{"compound": "GaAlO3", "system": "Zn substituting for Ga in a sheet, 1 in 7", "method": "HSE", "theoretical widest gap near the Fermi level [eV]": 3.422, "theoretical gap between filled and empty levels [eV]": 0.000, "net spin moment of the cell [μB]": 1, "largest spin moment on one atom [μB]": 0.178}
{"compound": "Fe₂Pt₃Co₃", "space_group": "P-4m2, tetragonal", "system": "neutral Co-site vacancy (next to 4 Co, 4 Fe and 4 Pt), 32-atom simulation cell", "method": "GGA-PBE", "mean outward shift of the defect site's first shell of neighbours [Å]": -0.012, "largest shift of a host atom [Å]": 0.070}
{"compound": "In4Ga4As7Sb", "space_group": "Amm2", "system": "neutral As vacancy (site 3 of 5), 32-atom cell, from the pure elements", "method": "MACE-MPA-0+D3(BJ) (machine-learned potential)", "formation energy [eV]": 2.07}
{"compound": "(111) lead fluoride surface", "space_group": "Fm-3m, cubic", "system": "film 10.4 angstroms in thickness", "method": "LDA", "remark": "doubtful: it includes the strain energy of another functional's geometry", "surface energy [J/m²]": 0.34}
{"compound": "Nb₂Mo₂Se₃S₃", "space_group": "Pm, monoclinic", "method": "LAK", "remark": "doubtful: it includes the strain energy of another functional's geometry", "energy of mixing from NbMoSe3 and NbMoS3 in the P21/m structure [meV/atom]": 13.19}
{"compound": "(100) TiWO₅ surface", "space_group": "Pmn2₁, orthorhombic", "system": "film 5.7 angstroms in thickness", "method": "r²SCAN", "electron affinity [eV]": 5.27}
{"compound": "CsInTe3", "space_group": "P21/c", "method": "GGA-PBEsol", "remark": "doubtful", "theoretical band gap [eV]": 0.98}
{"compound": "(11-20) Ge₂TeSe surface", "space_group": "R3m, rhombohedral", "system": "film 8.1 angstroms in thickness", "method": "PET-OMat-S (machine-learned potential)", "surface energy [J/m²]": 0.20}
{"compound": "WMoSe₄", "space_group": "C2/m, monoclinic", "system": "freestanding sheet, 2 monolayers", "method": "r2SCAN+D3(BJ)", "ionization energy [eV]": 5.26}
{"compound": "(10-11) R8 silicon surface", "system": "15.1 Å film with H-terminated surfaces", "method": "LDA", "remark": "doubtful: it includes the strain energy of another functional's geometry", "surface energy relative to the bulk and H2 molecules [J/m²]": -0.043}
{"compound": "1T-tantalum disulfide", "method": "r2SCAN+D3(BJ)", "density of states within about 0.4 eV of the Fermi level [states/eV per atom]": 0.445}
{"compound": "(11-20) h-magnesium oxide surface", "space_group": "P6₃/mmc, hexagonal", "system": "film 7.0 angstroms in thickness", "method": "GGA-PBEsol", "electron affinity [eV]": 2.30, "experiment": "MgO (Fm-3m): electron affinity 0.85 eV"}
{"compound": "A-type Y2O3", "space_group": "P-3m1", "system": "neutral H interstitial, 30-atom cell, O-rich", "method": "r²SCAN", "remark": "doubtful: it includes the strain energy of another functional's geometry", "formation energy [eV]": 3.14}
{"compound": "Cs₆OBrCl₃", "space_group": "R-3c, rhombohedral", "method": "GGA-PBE", "hole mass (harmonic mean over directions) [m_e]": 5.270}
{"compound": "Al₃GaN₂P₂", "space_group": "P3m1, trigonal", "method": "WC", "remark": "doubtful: it includes the strain energy of another functional's geometry", "energy of mixing from Al2NP and Ga2NP in the P3m1 structure [meV/atom]": 21.87}
{"compound": "(010) AlGaAs₂ surface", "space_group": "Cm, monoclinic", "system": "film 6.0 angstroms in thickness", "method": "HSE06@PBE", "ionization energy [eV]": 5.76}